{"formula": "ordered Hf0.5Zr0.5O2(100) surface", "sg": "Cmmm", "case": "10.4 Å thick layer", "xc": "DFT (PBE)", "theoretical direct band gap [eV]": 2.650}
{"formula": "ordered SnS0.5Se0.5", "sg": "Pmc21", "case": "freestanding sheet, 3L", "xc": "DFT (LDA)", "remark": "doubtful", "electron affinity χ [eV]": 4.0}
{"formula": "Pt2Si", "sg": "I4/mmm", "xc": "DFT (PBEsol)", "density of states within about 0.2 eV of the Fermi energy [states/eV per atom]": 0.255, "⟨vF⟩ [10⁵ m/s]": 10.44}
{"formula": "Ba2BiPbO6", "sg": "C2/m", "xc": "DFT (r2SCAN)", "density of states within about 0.4 eV of the Fermi energy [states/eV per atom]": 0.088, "enthalpy of mixing ΔH_mix from the C2/m end members BaBiO3 and BaPbO3 [meV/atom]": -6.019}
{"formula": "orthorhombic RbCdScN2", "sg": "No. 25", "case": "potassium replacing rubidium, 1 in 6", "xc": "MACE-MPA-0 (machine-learned potential)", "substitutional energy [eV]": -0.1}
{"formula": "ZrO2", "sg": "P42/nmc", "case": "(100) surface, 9.1 Å film", "xc": "MACE-MPA-0+D3(BJ) (machine-learned potential)", "E_surf [J m⁻²]": 1.6, "observed": "ZrO2 (tetragonal, P42/nmc): mean surface energy 0.9 J/m² (powder, nanostructure, surface enthalpy, nanocrystalline, area from XRD crystallite size, oxide melt solution calorimetry)"}
{"formula": "γ-InSe", "xc": "HSE06@PBE", "theoretical largest eigenvalue gap in the neighborhood of the Fermi level [eV]": 1.013, "theoretical energy gap between occupied and unoccupied states [eV]": 1.013, "observed": "band gap 1.25 eV (γ, single crystal, 298 K, PL peak energy, exfoliated multilayer flake about 20 nm thick, photoluminescence)"}
{"formula": "ordered Sn0.5Ge0.5O2", "sg": "Cmmm", "case": "V(Sn) (q = 0), vs. pure elements, 24 atoms/cell", "xc": "SevenNet-l3i5 (machine-learned potential)", "E_f [eV]": 10.5}
{"formula": "Mo", "sg": "Im-3m", "case": "(111) surface, 9.9 Å film", "xc": "DFT (PBEsol)", "average distance from each atom to its closest neighbor [Å]": 2.564, "separation of the film's two opposite outermost atomic planes [Å]": 8.508, "shortest nearest-neighbor distance [Å]": 2.441}
{"formula": "ordered TiSi0.5Ge0.5(010) surface", "sg": "C2/m", "case": "3.6 Å thick layer", "xc": "revPBE", "density of states within about 0.2 eV of the Fermi energy [states/eV per atom]": 1.303}
{"formula": "ZrSnTe4", "sg": "P2/m", "case": "freestanding sheet, number of layers: 1", "xc": "PBE+D3(BJ)", "density of states within about 0.2 eV of the Fermi energy [states/eV per atom]": 0.333}
{"formula": "ZnIn2", "sg": "I4/mcm", "xc": "PET-OMat-S (machine-learned potential)", "average volume per atom [Å3/atom]": 23}
{"formula": "YSc2In2N5", "sg": "Immm", "xc": "DFT (PBEsol)", "theoretical direct band gap [eV]": 1.173}
{"formula": "InAl3O6", "sg": "Cm", "case": "N substituting for O (site 4 of 6), 5.56% N", "xc": "DFT (PBEsol)", "lattice parameter a [Å]": 12.30, "b-axis lattice constant [Å]": 3.044, "cell length c [Å]": 5.854, "⟨dNN⟩ (dopant site, 4-fold coordination) [Å]": 2.054, "per-atom volume change ΔV/V0 [%]": 0.790}
{"formula": "WSiGe(010) surface", "sg": "Pmmn", "case": "16.1 Å thick layer", "xc": "revPBE", "remark": "doubtful: it includes the strain energy of another functional's geometry", "E_surf [J m⁻²]": 1.8}
{"formula": "ordered Hf0.5Zr0.5Si2", "sg": "Pmma", "xc": "PET-MAD-S 1.6 (machine-learned potential)", "average volume per atom [Å3/atom]": 16}
{"formula": "Ga2AsBi", "sg": "P3m1", "xc": "PET-OMat-S (machine-learned potential)", "remark": "without LO-TO splitting", "highest optical phonon frequency at Γ [cm^-1]": 221}
{"formula": "Ge2Si(100) surface", "sg": "C2/m", "case": "H-passivated thin film, t = 17.8 Å", "xc": "HSE06@PBE", "theoretical direct band gap [eV]": 1.419}
{"formula": "La2BiO2", "sg": "I4/mmm", "case": "neutral O interstitial, 25-atom cell, from the pure elements", "xc": "SCAN", "remark": "doubtful: it includes the strain energy of another functional's geometry", "E_f [eV]": -2.5}
{"formula": "ordered Sc0.5Ga0.5N", "sg": "P4/mmm", "xc": "DFT (PBE)", "lattice parameter a [Å]": 3.115, "cell length c [Å]": 4.439, "mass density [g/cc]": 5.499, "average distance from each atom to its closest neighbor [Å]": 2.203, "mean separation ⟨d⟩ between gallium and its 6 closest neighbors [Å]": 2.208}
{"formula": "MoGeSi", "sg": "I4mm", "case": "(110) surface, 11.5 Å film", "xc": "DFT (PBEsol)", "density of states within about 0.2 eV of the Fermi energy [states/eV per atom]": 0.537}
{"formula": "MoSeTe", "sg": "P-3m1", "case": "freestanding sheet, 2L", "xc": "DFT (LDA)", "conduction-band effective mass [m₀]": 0.60}
{"formula": "La2Si3N4O3", "sg": "P-421m", "case": "(100) surface, 11.7 Å film", "xc": "MACE-MPA-0 (machine-learned potential)", "E_surf [J m⁻²]": 2.0}
{"formula": "GeSn2S3Se3", "sg": "Cm", "case": "freestanding sheet, 2L", "xc": "r²SCAN+rVV10", "theoretical VBM–CBM gap [eV]": 0.7}